Pb3SiGe4 (P3m1) (constrained to the Sn3SiGe4 lattice) was studied in r2SCAN, where its density of states within about 0.2 eV of the Fermi energy equals 0.091 states/eV per atom. Within r2SCAN, ordered Ta0.4Nb0.6As (C2/m) (pressure: 3 GPa) is found to have a density of states within about 0.2 eV of the Fermi energy of 0.535 states/eV per atom. MoAg (Cmmm) was studied in PBE, where its density of states within about 0.2 eV of the Fermi energy equals 0.734 states/eV per atom. B2 MgY (Pm-3m) was studied in PBE, where its density of states within about 0.2 eV of the Fermi energy equals 1.219 states/eV per atom and its mean Fermi velocity ⟨vF⟩ equals 3.252 10⁵ m/s. Within LDA, Pb2BiTaO6 (P4/mmm) (pressure: 9 GPa) is found to have a density of states within about 0.2 eV of the Fermi energy of 0.216 states/eV per atom. A sheet of TaMo2S4TeSe was studied in PW91, where its density of states within about 0.2 eV of the Fermi energy equals 0.372 states/eV per atom. ZrTe2 (P-3m1) ((0001) biaxial strain, ε = +1%) was studied in PBE+D3(BJ), where its density of states within about 0.2 eV of the Fermi energy equals 0.326 states/eV per atom, its mean Fermi velocity ⟨vF⟩ equals 5.144 10⁵ m/s, its strain energy Es equals 1.301 meV atom⁻¹ and its mean in-plane stress (negative in compression) equals 0.829 GPa. Within PBEsol, NbFeCo3Cu3 (P-4m2) is found to have a density of states within about 0.2 eV of the Fermi energy of 0.601 states/eV per atom, a spin polarization near the Fermi level of -64.09 % and a largest single-site spin moment (m_max) of 2.819 μB.